First-principles data

rev-vdW-DF2//r2SCAN+rVV10 predicts that the reaction Ga(tfac)* + 2 F* → Ga vacancy + GaF2(tfac)(g) (tfac = trifluoroacetylacetonate) at a top Ga atom (originally bonded to 5 F) on GaF₃(011̄2) at its fivefold site (surface area of 2.01 nm² per cell) (remark: not checked against measurements) has an energy cost of releasing the etch product from the surface into the gas phase of 3.79 eV.

ωB97M-V//r2SCAN+rVV10 gives the reaction Al(NH2)2* + F* → AlF(NH2)2(g) at the added Al atom (originally bonded to 5 F) on alpha-AlF₃ (011̄2) slab with one surplus AlF₃ formula unit on the surface (surface area of 1.92 nm² per cell) (remark: not checked against measurements) an energy cost of releasing the etch product from the surface into the gas phase of 4.41 eV.

rev-vdW-DF2//r2SCAN+rVV10 predicts that the reaction Zr(DME)* + 4 F* → Zr vacancy + ZrF4(DME)(g) (DME = 1,2-dimethoxyethane) at a top Zr atom (originally bonded to 6 F) on β-ZrF₄ (100) facet (surface area of 1.54 nm² per cell) (remark: not checked against measurements) has an energy cost of releasing the etch product from the surface into the gas phase of 2.82 eV.

ωB97M-V//r2SCAN+rVV10 gives the reaction Zr(CF3COO)2* + 2 F* → Zr vacancy + ZrF2(CF3COO)2(g) at a top Zr atom (originally bonded to 6 F; already out on the surface, 6.4 Å from its lattice site) on F-covered monoclinic ZrO₂(1̄11), 18.0 F atoms/nm² (surface: rebuilt, cell area: 1.33 nm²) (remark: not checked against measurements; the surface has many rebuilt forms, and lower ones may exist; the surface is metastable, as it has a lower form) an energy cost of releasing the etch product from the surface into the gas phase of 3.80 eV.

RPBE//r2SCAN+rVV10 gives the reaction AlCl3(PMe3)* + 3 H* (on O) → Al vacancy holding 3 H + AlCl3(PMe3)(g) at a top Al atom (originally bonded to 3 O) on bare amorphous Al2O3 (1.11 nm² cell) (remark: not checked against measurements; a state may be metastable; one patch of a glass that a learned potential made) an energy cost of releasing the etch product from the surface into the gas phase of 0.75 eV.

rev-vdW-DF2//r2SCAN+rVV10 gives the reaction Hf(OiPr)2* + 2 Cl* → Hf vacancy + HfCl2(OiPr)2(g) at a top Hf atom (originally bonded to 4 O and 3 Cl) on Cl-terminated (1̄11) surface of monoclinic HfO₂ with 9.2 Cl atoms per nm² (surface area of 1.31 nm² per cell) (remark: not checked against measurements; includes the strain of a crowded layer; may include a rearrangement of the surface) an energy cost of releasing the etch product from the surface into the gas phase of 1.69 eV.

r2SCAN+rVV10 predicts that the reaction Ba(NMe2)2* → Ba vacancy + Ba(NMe2)2(g) at a top Ba atom (originally bonded to 7 F) on (111) surface of BaF₂ (surface area of 1.48 nm² per cell) (remark: not checked against measurements) has an energy cost of releasing the etch product from the surface into the gas phase of 4.99 eV.

ωB97M-V//r2SCAN+rVV10 gives the reaction Hf(HCOO)4* → Hf(HCOO)4(g) at the added Hf atom (originally bonded to 6 F) on HfF₄(100) carrying one additional HfF₄ formula unit (surface area of 1.52 nm² per cell) (remark: not checked against measurements) an energy cost of releasing the etch product from the surface into the gas phase of 3.89 eV.